LDA predicts that the point defect v_{C}× in tetragonal Ba2IrAgC (#123) (30-atom cell, from the pure elements) has a formation energy E_f of 0.91 eV.
r²SCAN gives monoclinic ScAu8Ag2 (#12) a smallest interatomic separation of 2.882 Å.
r²SCAN predicts that a neutral Ca-on-Ba antisite in BaCaAu2 (Fm-3m) (32-atom cell, from the pure elements) has a formation energy E_f of -0.27 eV.
SOGGA gives a cubic Sc6Ga2N(111) slab (#225) (20.1 Å film) a work function of 3.78 eV.